First-principles data

formula  symmetry  case  method  remark  result
Zn7S5Te2  Cm  point defect Zn_Te^0 (site 1 of 2), 28-atom cell  optB88-vdW  -  calculated widest DOS gap near the Fermi level EF 0.530 eV; calculated energy of the lowest unoccupied state relative to the highest occupied state 0.530 eV
SnMgAt4  -  point defect Va_At^0 (next to 1 Mg and 2 Sn) in a sheet, 36-atom cell  r²SCAN+rVV10  -  total spin moment ms of the cell 1 Bohr magnetons; maximum atom-resolved spin moment 0.234 Bohr magnetons
ZnN6  P1  In substituting for Zn, 1 in 4  r²SCAN+D4  -  substitutional energy 1.52 eV
SnSTe  P21/c  -  MS0  doubtful: it includes the strain energy of another functional's geometry  formation energy per atom -0.19 eV/atom
GaHf3N  Cmcm  point defect Hf_i^0, 30-atom cell  r²SCAN+SOC  -  density of states N(E) averaged over approximately EF ± 0.4 eV 0.456 states/eV per atom
Ir3HfCa2  P63/mmc  point defect Va_Ca^0, 36-atom cell, from the pure elements  SevenNet-0 (machine-learned potential)  -  formation energy 2.41 eV
(1 1 0)-oriented Al5CuMn4 surface  P4/mmm  7.8 Å film  HSE06  -  magnetic moment per atom 1.36 μ_B/atom
CdCu2GeSe4  Pmn21  point defect Br_Se (site 3 of 3), 1 in 16  PBE0  -  calculated energy of the lowest unoccupied state relative to the highest occupied state 0.919 eV; total spin moment ms of the cell 1 Bohr magnetons; maximum atom-resolved spin moment 0.207 Bohr magnetons
Rb2LiCoCl6  P-3m1  (11-20) surface, 6.8 Å film  vdW-DF3-opt2  -  VBM depth below vacuum 5.96 eV
Cu2Si  P-62m  -  PBEsol  -  formation energy per atom -0.05 eV/atom
GaPd6Zr  P4/mmm  -  r²SCAN+D3(BJ)-ATM  -  density of states N(E) averaged over approximately EF ± 0.4 eV 0.386 states/eV per atom
Fe2PdNi6  C2/m  (001) surface, 14.3 Å film  PBEsol  -  average nearest-neighbor distance 2.421 Å; extent of the slab's atomic coordinates along the surface normal 13.28 Å; shortest nearest-neighbor distance 2.352 Å